DFT results

crystal & symmetry & functional & net spin moment [μB/atom] \\
\hline
manganese zinc telluride (MnZnTe2) & P-4m2 & PBEsol & 0.0 \\